Computed values

formula, space group, method, result
Sr2Sc2O5, Ima2, r²SCAN+rVV10, self-trapped hole (STH) binding energy 0.412 eV; hole polaron level above the VBM 1.45 eV
La₂MgNiO₆(11-20) surface, "R-3, No. 148", "HSE06, as a correction to r²SCAN+U+rVV10", ionization energy (HSE06) 7.35 eV; depth of the HSE06 conduction band edge below the vacuum level at the most stable surface 4.65 eV
Mg₂Zn₃SeS₄, "Cm, No. 8", r2SCAN meta-GGA, mean atomic volume 21.4 Å³ per atom
Cu8Be15Ga8AlTe32, P-4, HSEsol, mass per unit volume 5.60 g cm⁻³; energy relative to competing phases 38 meV atom⁻¹